DFT results

HISS run on cubic Sc2O3, scandium-site vacancy, Sc site surrounded by 6 O atoms averaging 2.12 Å away, m_tot(q = +2) = 1 μB, m_tot(q = +1) = 0 μB (remark: the same atoms are lower as another defect; the spin is unsure; may be a broken-symmetry spin state; such values missed their lab check) finished: E(q = +2, Req of q = +1) − E(q = +2, Req of q = +2) = 1.38 eV, Huang–Rhys factor in charge state +2, starting from the geometry of charge state +1 = 28, effective vibrational energy ħΩ of the charge +2 state along the +2/+1 configuration coordinate = 45 meV, E(q = +1, Req of q = +2) − E(q = +1, Req of q = +1) = 1.45 eV, Huang–Rhys factor in charge state +1, starting from the geometry of charge state +2 = 27, effective vibrational energy ħΩ of the charge +1 state along the +2/+1 configuration coordinate = 49 meV